Computed values

When Nb2PdSn in Immm, no. 71 is calculated with r2SCAN, the K_0 is 174 GPa.
When SrCa(O2)2 in C2, no. 5 is calculated with r2SCAN, the K_0 is 86 GPa.
We ran r2SCAN+U on HoCrO4 in I41/amd and found that its K_0 is 146 GPa.
We ran PBEsol on CaZn11 in I41/amd and found that its K_0 is 86 GPa.
We ran r2SCAN on ScNi3Ga2 in P-3m1, no. 164 and found that its K_0 is 135 GPa.
We ran r2SCAN on brownmillerite Ca2MnGaO5 in Ima2, no. 46 and found that its K_0 is 140 GPa.
We ran r2SCAN+rVV10 on Ag3TaS4 in P-43m and found that its K_0 is 26 GPa.
We ran r2SCAN on AgIn2SbTe2 in Cm, no. 8 and found that its K_0 is 41 GPa.
When Ce4OsIr in C2/c, no. 15 is calculated with r2SCAN+rVV10, the K_0 is 46 GPa.
When praseodymium oxysulphide in P-3m1, no. 164 is calculated with r2SCAN, the K_0 is 112 GPa.
We ran r2SCAN on Sm2C2Te in C2/c and found that its K_0 is 76 GPa.
We ran r2SCAN+rVV10 on calcium ferrite-type CaAl2O4 and found that its K_0 is 209 GPa.
We ran r2SCAN on Hf3AlC2 MAX phase and found that its K_0 is 165 GPa.
When Zr16GeSi7 in I422, no. 97 is calculated with r2SCAN, the K_0 is 131 GPa.
We ran r2SCAN on Sr8MgMn3Ge8O4S24 in I-4, no. 82 and found that its K_0 is 46 GPa.
We ran r2SCAN on Sc4As3Se in R-3m, no. 166 and found that its K_0 is 89 GPa.